At the DFT (r2SCAN) level, an N vacancy near the interface of SiO2 on Si3N4 (interface 2, depth 1.1 Å into a-Si3N4, 3 silicon neighbors) (remark: one site in one model; the defect moves or rebonds away from this site; the same calculation in HSE06 missed its lab check) shows an Et − Ev (+1/0), a-Si3N4 of 1.63 eV and an Et − Ev (0/-1), a-Si3N4 of 2.13 eV.